Calculated properties

β-silicon nitride(0001) surface, thickness t = 4.4 Å | DFT (PBE) | electron affinity χ: 4.62 eV; vs lab value: Si3N4 (amorphous): electron affinity = 2 eV
zinc-blende aluminum nitride(110) surface, thickness t = 4.6 Å | hybrid DFT (HSE06) | electron affinity χ: 3.19 eV; vs lab value: AlN (phase not stated): electron affinity = 1.9 eV (clean surface, approximate)
cadmium chloride in P4̄m2, two-dimensional (2D) nanosheet, 2-layer-thick film | PBEsol+D3(BJ) | electron affinity χ: 4.23 eV
Si₂GeSn(112̄0) surface in P3m1, H-terminated 6.1 Å slab | DFT (PBE) | electron affinity χ: 3.18 eV
Ga₂AlAs₃(100) surface in Imm2, thickness t = 8.0 Å | r2SCAN+D3(BJ)-ATM | electron affinity χ: 4.00 eV
Pb6S5Se in C2/m, (100) surface, 6.4 Å film | RPBE | electron affinity χ: 4.07 eV
ScAlO3 in R3c, (11-20) surface, 7.7 Å film | DFT (PBE) | electron affinity χ: 2.85 eV
In₄AlP₂As₃(100) surface in C2, thickness t = 18.7 Å | DFT (PBEsol) | electron affinity χ: 3.55 eV
TiBrCl in P4/nmm, (100) surface, 11.0 Å film | vdW-DF-C09 | electron affinity χ: 3.64 eV
rhombohedral chromium tribromide, two-dimensional (2D) nanosheet, 1L | DFT (LDA) | electron affinity χ: 4.98 eV
PbGe(110) surface in F4̄3m, thickness t = 4.6 Å | DFT (PBEsol) | electron affinity χ: 3.96 eV
gallium(II) sulfide in R3m, two-dimensional (2D) nanosheet, 2-layer-thick film | r2SCAN+D3(BJ) | electron affinity χ: 3.83 eV